Simulation summary

According to DFT (PBEsol), Cr(Fe)^{0} in CrFeB4 [P-6m2, hexagonal] (pure-element reservoirs, 24-atom supercell) has an energy of formation of 0.10 eV.
At the r2SCAN meta-GGA level, a neutral K vacancy (9-fold site) in K4ZnAs2 [R-3m] (28-atom cell, from the pure elements) (remark: doubtful: it includes the strain energy of another functional's geometry) shows an energy of formation of 1.92 eV.
At the DFT (PBEsol) level, a neutral Te-on-Se antisite in Zn2SeTe [R3m] (28-atom cell, from the pure elements) shows an energy of formation of 0.45 eV.
According to r2SCAN meta-GGA, a neutral Hf-on-Ge antisite (site 1 of 2) in HfSnGe2O8 [C2] (24-atom cell, from the pure elements) (remark: doubtful) has an energy of formation of -5.55 eV.
At the MACE-MPA-0 (machine-learned potential) level, a neutral B interstitial in Ti3CN2 [P-3m1] (24-atom cell, from the pure elements) shows an energy of formation of 2.71 eV.
At the MACE-MPA-0 (machine-learned potential) level, Se(Sn)^{0} in TiSnS3Se [P3m1, trigonal] (pure-element reservoirs, 24-atom supercell) (remark: doubtful: it includes the strain energy of another functional's geometry) shows an energy of formation of 1.74 eV.
According to SCAN, Al(i)^{0} in AlCl3 [R-3c, rhombohedral] (Cl-rich limit, 32-atom supercell) (remark: doubtful: it includes the strain energy of another functional's geometry) has an energy of formation of 9.91 eV.
At the MS2 level, Pb(i)^{0} in Ba5Al5Pb [P-6m2, hexagonal] (pure-element reservoirs, 33-atom supercell) (remark: doubtful: it includes the strain energy of another functional's geometry) shows an energy of formation of 0.95 eV.